[B3LYP-D4/C-PCM] intermediate in the aqueous cleavage of the Si-B bond of SiH2(OH)-BH3⁻ (a cluster model of boron-doped silicon) by HF2⁻, 3 further explicit waters, etchant at 1 mol/L, direct path with no adduct; at this point: with the bond whole (remark: continuum solvation is poor at so high a charge): length of the Si–B bond to the leaving group = 2.238 Å
[B3LYP-D4/C-PCM] the first transition state in the aqueous cleavage of the Si-B bond of SiH2(OH)-BH3⁻ (a cluster model of boron-doped silicon) by HF2⁻, 3 further explicit waters, etchant at 1 mol/L, direct path with no adduct; at this point: H transfer (remark: continuum solvation is poor at so high a charge): length of the Si–B bond to the leaving group = 2.004 Å, imaginary frequency magnitude = 284 cm-1